Simulation summary

| formula | space group | case | method | remark | shortest C–Se bond length, q = +2 [Å] | off-center distance of the C dopant, charge state +2 [Å] | shortest C–Se bond length, q = 0 [Å] | off-center distance of the C dopant, charge state 0 [Å] |
|---|---|---|---|---|---|---|---|---|
| wurtzite CdSe | P6_3mc | carbon-for-cadmium substitution | HSE | this charge state isn't settled | 2.03 | 0.01 | 2.23 | 0.02 |